First-principles data

The recoil ejection of HfF from the surface of fluorinated monoclinic HfO2(001), with 7.6 bridging F per nm², then modified (O replaced by 2 F: 0.9 per nm²) (kick along the outward normal to the group HfF as a whole with ligands that it shared with its neighbours, which has 5 Hf-O, 1 Hf-F and 1 F-Hf bonds to the surface and whose Hf lies 2.23 Å below the highest atom, 1.06 nm² cell at 0 K) was studied in r2SCAN molecular dynamics (remark: not checked against measurements; may be off, as the trajectory didn't conserve energy well; it passes close to another atom; a weaker kick sends it skimming sideways, and might free it in the end; the threshold for a recoil of one of its atoms alone could be quite different), where its threshold energy for recoil ejection of Hf in the form of HfF2O equals 25.8 eV.